{"compound": "W2Mo2Ge3Si5", "space_group": "Pm", "method": "DFT (PBEsol)", "formation energy [eV per atom]": -0.36}
{"compound": "orthorhombic In3P2As", "space_group": "#44", "method": "PBE+D4", "formation energy [eV per atom]": -0.19}